Calculated properties

NbW2MoS8 (space group Imm2), neutral Mo-on-W antisite, 24-atom cell
functional: HISS
density of states within about 0.4 eV of the Fermi level: 0.185 states/eV per atom

pyrochlore V2Y2O7, Fe-on-vanadium substitution, 1 out of 8
functional: PBEsol
density of states within about 0.4 eV of the Fermi level: 0.448 states/eV per atom
spin polarisation near the Fermi level: 57.96 %
net spin moment of the cell: 9.279 μB
largest spin moment on one atom: 2.812 μB

TaTi3Si2Ge2 (space group Pmm2), Zr substituting for Ta, 1 in 4
functional: r2SCAN
density of states within about 0.4 eV of the Fermi level: 0.518 states/eV per atom

AgNiZr4 (space group P4/mcc, no. 124)
functional: BEEF-vdW
density of states within about 0.4 eV of the Fermi level: 1.293 states/eV per atom

BiCuCaBaO5 (space group P4mm, no. 99)
functional: HSE06
remark: doubtful
density of states within about 0.4 eV of the Fermi level: 0.105 states/eV per atom
spin polarisation near the Fermi level: -35.22 %

Cr2LuLaCSi2 (space group Cmcm, no. 63)
functional: PBEsol
density of states within about 0.4 eV of the Fermi level: 0.823 states/eV per atom
energy of mixing from La2Cr2CSi2 and Lu2Cr2CSi2 in the I4/mmm structure: 26.99 meV/atom

Zn8RhMg3 (space group R3m, no. 160), Sn-on-Zn substitution (site 3 of 4), 12.5% Sn doping
functional: LDA
remark: doubtful
density of states within about 0.4 eV of the Fermi level: 0.296 states/eV per atom

La3Pd2Sn4 (space group C2/m), Sr substituting for La (8-fold site), 1 in 12
functional: HSE06
density of states within about 0.4 eV of the Fermi level: 0.415 states/eV per atom

Au3Pt2Y3 (space group P31m, no. 157)
functional: HSE06
density of states within about 0.4 eV of the Fermi level: 0.468 states/eV per atom

Ba2Pt3AuGa4 (space group P-4m2), neutral Pt vacancy (5-fold site), 30-atom cell
functional: HSE06
density of states within about 0.4 eV of the Fermi level: 0.440 states/eV per atom

NiIrScMg (space group F-43m, no. 216), Pt-on-Ir substitution, 1 out of 8
functional: PBEsol
density of states within about 0.4 eV of the Fermi level: 0.446 states/eV per atom

Ga2PAs (space group P-1, no. 2)
functional: HISS+SOC
density of states within about 0.4 eV of the Fermi level: 0.284 states/eV per atom

NiPdZr2Ge4 (space group Pm, no. 6), In-on-Ge substitution (next to 3 Ge, 2 Ni, 2 Pd and 2 Zr), 1 out of 16
functional: r2SCAN
density of states within about 0.4 eV of the Fermi level: 0.356 states/eV per atom

211 MAX phase AlTa2C, Ir-on-Ta substitution, 1 out of 16
functional: optB86b-vdW
density of states within about 0.4 eV of the Fermi level: 0.364 states/eV per atom

La3Sb2S (space group P-3m1, no. 164), neutral S-site vacancy, calculated in a cell of 24 atoms
functional: HSE06
density of states within about 0.4 eV of the Fermi level: 0.337 states/eV per atom

Al9TaTi2 (space group Fmmm, no. 69), neutral Ti-site vacancy, calculated in a cell of 36 atoms
functional: OFR2
density of states within about 0.4 eV of the Fermi level: 0.349 states/eV per atom

BiAgAuSe3 (space group P21/m, no. 11), neutral antisite Au on the Bi sublattice, calculated in a cell of 24 atoms
functional: PBEsol
density of states within about 0.4 eV of the Fermi level: 0.419 states/eV per atom

Ag8Au3 (space group C2/m, no. 12)
functional: AM05
density of states within about 0.4 eV of the Fermi level: 0.258 states/eV per atom

Sn4In2PdSr2 (space group I4/mmm, no. 139), La-on-Sr substitution, 1 out of 8
functional: PBEsol
density of states within about 0.4 eV of the Fermi level: 0.480 states/eV per atom

Ag5CaF8 (space group I-4, no. 82)
functional: HSE12s
density of states within about 0.4 eV of the Fermi level: 0.220 states/eV per atom

Cr2TaZrO8 (space group Cmmm, no. 65), neutral O-site vacancy (next to 2 Cr and 1 Zr), calculated in a cell of 24 atoms
functional: r2SCAN
density of states within about 0.4 eV of the Fermi level: 0.012 states/eV per atom
net spin moment of the cell: 12 μB
largest spin moment on one atom: 2.512 μB

In4Au5Ni (space group P-1, no. 2)
functional: r2SCAN
density of states within about 0.4 eV of the Fermi level: 0.384 states/eV per atom

NiNbAs (space group Pnma, no. 62)
functional: HISS
density of states within about 0.4 eV of the Fermi level: 0.208 states/eV per atom

Nb3TiCN3 (space group Pm-3m, no. 221), neutral C-site vacancy, calculated in a cell of 32 atoms
functional: HISS
density of states within about 0.4 eV of the Fermi level: 0.341 states/eV per atom

InFe2La2 (space group P4/mbm, no. 127), Ag-on-In substitution, 1 out of 6
functional: r2SCAN
density of states within about 0.4 eV of the Fermi level: 0.753 states/eV per atom
spin polarisation near the Fermi level: -18.37 %
net spin moment of the cell: 23.15 μB
largest spin moment on one atom: 2.645 μB

Sn2Ga3FeSc3 (space group P-62m, no. 189), neutral antisite Fe on the Sn sublattice, calculated in a cell of 27 atoms
functional: PBEsol
density of states within about 0.4 eV of the Fermi level: 0.806 states/eV per atom
spin polarisation near the Fermi level: -4.65 %
net spin moment of the cell: 0.460 μB
largest spin moment on one atom: 0.647 μB

La6As2SbBi3 (space group P-1, no. 2), P-on-Bi substitution (site 2 of 2), 1 out of 9
functional: PBEsol
density of states within about 0.4 eV of the Fermi level: 0.231 states/eV per atom

Sc8As3Te3Se (space group R-3m, no. 166), neutral H interstitial defect, calculated in a cell of 30 atoms
functional: PBEsol
density of states within about 0.4 eV of the Fermi level: 0.536 states/eV per atom

Co2Fe (space group R3m, no. 160), neutral Fe-site vacancy (6-fold site), calculated in a cell of 24 atoms
functional: HSE06
density of states within about 0.4 eV of the Fermi level: 0.278 states/eV per atom
spin polarisation near the Fermi level: -27.47 %
net spin moment of the cell: 51.97 μB
largest spin moment on one atom: 3.262 μB

Y5Ge3 (space group P63/mcm, no. 193), Zn-on-Ge substitution, 1 out of 12
functional: r2SCAN
density of states within about 0.4 eV of the Fermi level: 0.576 states/eV per atom

GaV2C MAX phase, Nb-on-Ga substitution, 1 out of 8
functional: vdW-DF
density of states within about 0.4 eV of the Fermi level: 0.578 states/eV per atom

MoNbTa2Se8 (space group Imm2, no. 44)
functional: LDA
density of states within about 0.4 eV of the Fermi level: 0.627 states/eV per atom